Simulation summary

crystal & system & theory & remark & result \\
\hline
amorphous SiO$_2$ with a surface concentration of 1.4 free –OH sites/nm² & etch step (*O)2Si(OH)2 + H2O(g) → (*O)Si(OH)3 + *OH (H2O breaking the Si-O back bond, with a neighbouring group of the surface as the proton's relay; once the site has reacted with 1 H2O), at the silicon atom originally bound to oxygen at 1.61, 1.63, 1.63 and 1.64 Å, with the 1.63 Å bond being cleaved, 1.45 nm² slab model & rev-vdW-DF2//r2SCAN+rVV10 & r2SCAN+rVV10 missed its lab check on barriers; a higher saddle may lie on the way; one patch of a glass that a learned potential made; one site of one small amorphous model; other bonds change too; the saddle covers only a later part of the step; the surface is metastable, as it has a lower form & activation barrier (from the adsorbed state) 2.06 eV; transition-state energy (relative to the separated reactants) 1.40 eV \\
otherwise unpassivated AlSb(110) surface & reaction C(CH3)3* → H* + CH2C(CH3)2(g) (β-hydride elimination; the group's β H atom goes to a surface Sb atom that is bonded to its site) at two bonded surface atoms (Al-C(CH3)3 and bare Sb), A = 1.61 nm² per surface cell & RPBE//r2SCAN+rVV10 & not checked against measurements; a lower path may exist & activation barrier 1.84 eV; reverse barrier (from the adsorbed products) 0.55 eV \\
β-Si3N4(0001) with 6.0 NH2 and 6.0 NH per nm² & etch step (*N)SnF3 + HF(g) + H2O(g) → *NH + H2O(g) + SnF4(g) (HF breaking the last Sn-N back bond, with H2O as the proton's relay; once the site has reacted with 2 HF; Sn in place of the reacting Si atom; the site also has a dative bond to *NH; the site also has a dative bond to *NH2), 1.50 nm² cell & HSE06-D3(BJ)//r2SCAN+rVV10 & r2SCAN+rVV10 missed its lab check on barriers; a higher saddle may lie on the way; a proton is already shared or passed in the adsorbed state; the saddle covers only part of the step & activation barrier (from the adsorbed state) 1.60 eV \\
bare GaAs(110) slab & etch step (*As)2(*AsH)GaBr → the surface without it + GaBr(g) (GaBr leaving; once the site has reacted with 1 HBr), simulation cell of 1.35 nm² & r2SCAN+rVV10 & not checked against measurements; a spin crossing wasn't calculated; a structure isn't fully relaxed; it's only for a move to another site; the saddle may be that of another motion & activation barrier 2.65 eV; reverse barrier (from the adsorbed products) 0.93 eV \\
(100) face of β-ZrF$_4$ & ligand transfer F* + Al(C2H5)3 → C2H5* + AlF(C2H5)2, which hands C2H5 to a top Zr atom (originally bonded to 6 F), surface area of 1.54 nm² per cell & RPBE//r2SCAN+rVV10 & r2SCAN+rVV10 missed its lab check on barriers; a higher saddle may lie on the way; a lower path may exist & activation barrier (from the adsorbed state) 0.25 eV; transition-state energy (relative to the separated reactants) 1.05 eV; reverse barrier (from the adsorbed products) 0.66 eV \\
otherwise H-covered Ge(001)-2×1 & reaction SiCl3* + H* → SiCl2* + HCl(g) (elimination from an adsorbed fragment; the group's Cl leaves with the other site's H, and its Si atom bonds to that site) at neighbouring atoms of two dimers in one row (Ge-SiCl3 and Ge-H), 2.56 nm² cell & rev-vdW-DF2//r2SCAN+rVV10 & not checked against measurements & activation barrier 2.43 eV; reverse barrier (from the adsorbed products) 1.06 eV \\
hydroxylated monoclinic HfO2(-111), with 2.3 terminal OH and 2.3 bridging OH per nm² & reaction OH* + tBuOH → OtBu* + H2O (surface group's replacement), 1.31 nm² cell & r2SCAN+rVV10 & not checked against measurements; a lower path may exist; the barrier may be largely the molecule's release from another site & activation barrier (from the adsorbed state) 0.44 eV; transition-state energy (relative to the separated reactants) -1.05 eV; reverse barrier (from the adsorbed products) 0.02 eV; overall barrier (largest rise from any state to a later one, desorption included) 1.41 eV \\
amorphous phase of ZnSnO$_3$ & reaction Sn-O + NH3 → Sn-NH2 + H-O of one molecule with one Sn-O bond, reaction at the bond whose TS lies lowest of those examined & r2SCAN on r2SCAN+rVV10 geometries & barely checked against measurements; a learned potential made the glass; probably about 0.2 eV too low, to judge by coupled cluster on molecules; the search is unsure in glasses with a metal; the attacked bond doesn't fully break; a higher saddle may lie on the way & activation barrier (from the molecule's lowest state beside the bond) 0.54 eV \\